First-principles data

With r2SCAN+D3(BJ), we obtain for a two-dimensional structure of HfTaS2Se2 (P2/m) (1L nanosheet) an average nearest-neighbor distance of 2.526 Å, an out-of-plane distance between the outermost atoms of 3.281 Å, a lattice parameter along the a axis of 3.543 Å and a b-axis lattice constant of 6.162 Å.
With r2SCAN+D3(BJ), we obtain for a two-dimensional structure of TiMoSe4 (Cm) (3 layers thick) an average nearest-neighbor distance of 2.528 Å, an out-of-plane distance between the outermost atoms of 15.99 Å and an average interlayer spacing of 6.335 Å.
Calculations on the (10-11) V3Ru2Ga2 surface (R-3m) (7.2 Å thick film) with r²SCAN yield an average nearest-neighbor distance of 2.482 Å, a slab thickness between the outermost nuclei of 6.480 Å and a shortest nearest-neighbor distance of 2.422 Å.
With GGA-PBEsol, we obtain for a (110)-oriented film of EuIn4 (ca. 9 Å thick, outermost indium exchanged for tin) an average nearest-neighbor distance of 2.988 Å, an out-of-plane distance between the outermost atoms of 7.927 Å and a distance from a substituted site to the nearest host atom in the film of 2.892 Å.